r²SCAN+rVV10 run on Ca3Ni2Al9 in Immm, (001) surface, no spin finished: γ_surf = 1.2 J/m2
DFT-r2SCAN run on Cu₉Mg₂Y in P6₃/mmc finished: bulk modulus K = 113 GPa